{"formula": "monoclinic WMo₃P₆As₂", "sg": "#8", "xc": "PET-OMAD-S (machine-learned potential)", "bulk modulus [GPa]": 172}
{"formula": "trigonal GeSeTe", "sg": "#156", "case": "sheet, 3 layers", "xc": "LDA", "density of states within about 0.2 eV of the Fermi level [states/eV per atom]": 0.598}
{"formula": "ε-FeSi", "sg": "P213", "case": "W substituting for Fe, 1 in 16", "xc": "SCAN+rVV10", "remark": "doubtful: it includes the strain energy of another functional's geometry", "substitution energy [eV]": 2.13}
{"formula": "monoclinic ordered Sc₀.₂In₀.₈N", "sg": "#8", "case": "neutral V_N defect (site 2 of 5), 30-atom cell", "xc": "r²SCAN+rVV10", "net spin moment of the cell [μB]": 0.954, "largest spin moment on one atom [μB]": 0.076}
{"formula": "rhombohedral NiAgCu₂ intermetallic", "sg": "#160", "case": "(11-20) face, 3.9 Å film", "xc": "r²SCAN", "mean distance to the nearest neighbour [Å]": 2.447, "distance between the film's outermost nuclei [Å]": 2.965, "shortest distance between two atoms [Å]": 2.227}
{"formula": "trigonal Hf₃RhCu₂Al₃ intermetallic", "sg": "#157", "case": "neutral Al_Cu defect, 54-atom cell", "xc": "HSE06", "density of states within about 0.4 eV of the Fermi level [states/eV per atom]": 0.436}
{"formula": "trigonal RhPCl₂", "sg": "#156", "case": "sheet, 3 layers", "xc": "r²SCAN+D3(BJ)", "calculated smallest direct gap [eV]": 0.873}
{"formula": "SrMoNiP2", "sg": "I-4m2", "case": "neutral Ni vacancy, 25-atom cell, from the pure elements", "xc": "r²SCAN", "formation energy [eV]": 1.49}
{"formula": "tetragonal Cu₈Sb (copper antimonide)", "sg": "#139", "case": "neutral Hᵢ defect, 27-atom cell, Cu-rich", "xc": "r²SCAN+SOC", "remark": "doubtful: it includes the strain energy of another functional's geometry", "formation energy [eV]": 0.46}
{"formula": "cubic Mg₂RuH₆ (magnesium ruthenium hydride)", "sg": "#225", "case": "(111) face, 11.4 Å film", "xc": "HSE12", "remark": "doubtful: it includes the strain energy of another functional's geometry", "surface energy [J/m²]": 0.50}
{"formula": "trigonal HfOsAs (hafnium osmium arsenide)", "sg": "#157", "case": "neutral V_Os defect, 27-atom cell", "xc": "HSE06", "density of states within about 0.4 eV of the Fermi level [states/eV per atom]": 0.288}
{"formula": "tetragonal LaIn₂Sn intermetallic", "sg": "#123", "xc": "r²SCAN", "lattice constant a [Å]": 4.703, "lattice constant c [Å]": 4.940}
{"formula": "monoclinic BiSAt", "sg": "#11", "case": "Br_At defect, 1 in 8", "xc": "HSE06+D3(BJ)", "calculated widest gap near the Fermi level [eV]": 1.920, "calculated gap between filled and empty levels [eV]": 1.920}
{"formula": "Zr5InPb3", "sg": "P63/mcm", "case": "Hg substituting for In, 1 in 4", "xc": "HSE06", "substitution energy [eV]": 0.10}
{"formula": "monoclinic Y₂ScC (yttrium scandium carbide)", "sg": "#15", "xc": "HSEsol", "calculated band gap [eV]": 0.00}
{"formula": "LaCrAs₂ (lanthanum chromium arsenide)", "case": "(11-20) film, about 8 Å thick (on the ordered crystal's own axes), with Y for the outermost La", "xc": "HSEsol", "density of states within about 0.2 eV of the Fermi level [states/eV per atom]": 0.153, "spin polarisation near the Fermi level [%]": 20.21, "largest spin moment on one atom [μB]": 3.701}
{"formula": "rhombohedral IrCo₇Si₈ (iridium cobalt silicide)", "sg": "#146", "xc": "r²SCAN", "density of states within about 0.4 eV of the Fermi level [states/eV per atom]": 0.408}
{"formula": "Cu4ZnSn", "sg": "F-43m", "case": "Cd substituting for Sn, 1 in 4", "xc": "PBEsol", "remark": "doubtful", "substitution energy [eV]": 0.39}
{"formula": "tetragonal TiMoVO₆ (titanium molybdenum vanadium oxide)", "sg": "#102", "case": "(100) face, 9.4 Å film", "xc": "HISS", "remark": "doubtful: this k-mesh is coarse for a metal", "ionization potential [eV]": 6.38}
{"formula": "trigonal Be₃Zn₃SeTe₅", "sg": "#156", "case": "I_Te defect (site 5 of 5), 1 in 15", "xc": "r²SCAN", "lattice constant a [Å]": 4.100, "lattice constant c [Å]": 20.52, "mean distance from the doped site to its 4 nearest neighbours [Å]": 2.789, "change in volume per atom [%]": 1.010}
{"formula": "monoclinic RuBiO₄ (ruthenium bismuth oxide)", "sg": "#14", "case": "(001) face, 11.0 Å film", "xc": "PBEsol", "density of states within about 0.2 eV of the Fermi level [states/eV per atom]": 0.507}
{"formula": "ScPd intermetallic", "case": "(110) film, about 9 Å thick, with Hf for the outermost Sc", "xc": "PBEsol", "density of states within about 0.2 eV of the Fermi level [states/eV per atom]": 0.845}
{"formula": "rhombohedral AlB₃P₄", "sg": "#160", "case": "neutral B_P defect (site 3 of 4), 32-atom cell, from the pure elements", "xc": "LDA", "remark": "doubtful: it includes the strain energy of another functional's geometry", "formation energy [eV]": 1.08}
{"formula": "HP2-silicon(IV) sulfide", "xc": "MS1", "calculated widest gap near the Fermi level [eV]": 3.454, "calculated gap between filled and empty levels [eV]": 3.454}